Simulation summary

We ran r2SCAN on a (331) slab of zinc-blende BAs (remark: may be polar) and found that its surface energy σ is 1.90 J m⁻². When a (11-23) slab of ordered In1.5Al0.5O3 [R-3] is calculated with r2SCAN, the surface energy σ is 1.37 J m⁻². We ran r2SCAN+rVV10 on a (100) slab of Zr3GeO8 [I-42m] and found that its surface energy σ is 1.82 J m⁻². We ran r2SCAN on a (100) slab of Ta4Ir5 [I4/mmm] and found that its surface energy σ is 2.96 J m⁻². We ran r2SCAN+rVV10 on a (001) slab of CuGa2AsTe2 [I-4m2] (remark: may be polar) and found that its surface energy σ is 1.15 J m⁻². When the (041) surface of Pd5ZnAl2 [Pbam] is calculated with r2SCAN+rVV10, the surface energy σ is 1.81 J m⁻². When a (10-10) slab of CaCdPb [P-62m] is calculated with r2SCAN, the surface energy σ is 0.75 J m⁻². We ran r2SCAN on a (211) slab of spinel ZnRh2O4 (remark: may be polar) and found that its surface energy σ is 1.90 J m⁻².